| compound | system | functional | remark | transition level above valence band of Al0.25Ga0.75N (+5/+4) [eV] | transition level above valence band of Al0.25Ga0.75N (+4/+3) [eV] |
|---|---|---|---|---|---|
| V_N carrying 2 extra H atoms near the Al2O3/Al0.25Ga0.75N(0001) heterointerface | depth 1.5 Å in the Al0.25Ga0.75N, Ga-polar (0001) face against Al2O3, interface 1 | DFT-r2SCAN | one site in one model; a metastable level in HSE06; the passivant doesn't stay bonded at the defect; the defect moves or rebonds away from this site; an unsure charge correction; its depth differs with its charge; the same calculation in HSE06 missed its lab check | 1.18 | 0.90 |